r2SCAN gives orthorhombic HfFeSi (Pnma) a bulk modulus of 165 GPa. r2SCAN+U predicts that triclinic Au11V6O26 (P-1) (remark: the magnetic order is undecided) has a net moment of 0.0 μB per atom. HSE06 predicts that CaGeO3 perovskite (Pnma) has a calculated least direct gap of 3.93 eV and a calculated band gap with spin-orbit coupling of 3.85 eV. r2SCAN predicts that the (110) facet of X2-Lu2SiO5 has a surface energy of 1.4 J/m².